At the RPA@r²SCAN level, CO₂ (#225) (pressure: 4 GPa) shows an enthalpy with the P42/mnm phase taken as zero of 3673 meV atom⁻¹.

At the PBEsol level, CuAl₂NSe₂ (#119) shows a volume of 16.9 Å3/atom.